ilmenite NaNbO3
functional: G0W0 with the Bethe-Salpeter equation (from r²SCAN)
calculated G0W0+BSE optical gap: 4.91 eV
lowest direct exciton energy (G0W0+BSE): 4.91 eV
calculated excitonic binding energy entering the optical bandgap: 1.37 eV
experiment: NaNbO3 (Pbcm): band gap = 3.4 eV (photoconductivity)

InTaCl6 in C2/c
functional: G0W0 with the Bethe-Salpeter equation (from r²SCAN)
remark: estimated for the indirect exciton, with the direct one at 3.41 eV
calculated G0W0+BSE optical gap: 3.33 eV

K2NaAlP2 in Ibam
functional: G0W0 with the Bethe-Salpeter equation (from r²SCAN)
remark: estimated for the indirect exciton, with the direct one at 2.78 eV
calculated G0W0+BSE optical gap: 2.48 eV

Ag3VS4 in P-43m
functional: G0W0 with the Bethe-Salpeter equation (from r²SCAN)
remark: estimated for the indirect exciton, with the direct one at 1.49 eV
calculated G0W0+BSE optical gap: 1.30 eV